{"compound": "Al2BaPt", "space_group": "R-3m", "method": "RPA@r2SCAN", "heat of formation [eV per atom]": -0.7}
{"compound": "MoN2Ta", "space_group": "P-6", "method": "DFT (LDA)", "heat of formation [eV per atom]": -1.1}